{"formula": "lutetium silver selenide LuAgSe₂", "sg": "R3̄m, rhombohedral", "xc": "r2SCAN+rVV10", "mass density [g cm⁻³]": 7.98, "E_compound − E_competing phases [meV atom⁻¹]": 28, "atomisation energy per atom [eV/atom]": 4.62, "lab value": "LuAgSe2 (orthorhombic, AgErSe2 type, P212121): density = 7.64 g/cm³ (X-ray density)"}
{"formula": "molybdenum cobalt silicide Mo₆Co₁₆Si₇", "sg": "Fm3̄m, cubic", "xc": "r2SCAN", "mass density [g cm⁻³]": 8.54, "atomisation energy per atom [eV/atom]": 5.13, "Fermi-level density of states [per eV per atom]": 0.71}
{"formula": "LiCo₅ intermetallic", "sg": "C2/m, monoclinic", "xc": "PBE", "mass density [g cm⁻³]": 7.61, "E_compound − E_competing phases [meV atom⁻¹]": 94, "atomisation energy per atom [eV/atom]": 4.36, "Fermi-level density of states [per eV per atom]": 0.95}
{"formula": "cesium lead bismuth bromide CsPbBiBr₆", "sg": "P1̄, triclinic", "xc": "r2SCAN+rVV10", "mass density [g cm⁻³]": 5.31, "atomisation energy per atom [eV/atom]": 2.88}
{"formula": "Er₂Rh₅Zn₃ intermetallic", "sg": "R3̄m, rhombohedral", "xc": "r2SCAN", "mass density [g cm⁻³]": 11.23, "E_compound − E_competing phases [meV atom⁻¹]": 9, "Fermi-level density of states [per eV per atom]": 0.43}
{"formula": "actinium tin selenide Ac₃SnSe₃", "sg": "C2, monoclinic", "xc": "r2SCAN+rVV10", "mass density [g cm⁻³]": 7.94, "E_compound − E_competing phases [meV atom⁻¹]": 1, "atomisation energy per atom [eV/atom]": 5.26}
{"formula": "rubidium nickel palladium fluoride RbNiPdF₅", "sg": "Pmmm, orthorhombic", "xc": "r2SCAN+U", "mass density [g cm⁻³]": 4.43}
{"formula": "Li3SbS4", "sg": "R3c", "xc": "r2SCAN", "mass density [g cm⁻³]": 2.60, "E_compound − E_competing phases [meV atom⁻¹]": 48, "atomisation energy per atom [eV/atom]": 3.33}